With G0W0 from r2SCAN (with r2SCAN's spin-orbit coupling added), we obtain for SrCaMgP2 (Cmc21) a calculated least direct gap by G0W0 with spin-orbit coupling of 2.50 eV and a calculated excess of the least direct gap over the band gap by G0W0 with spin-orbit coupling of 0.28 eV.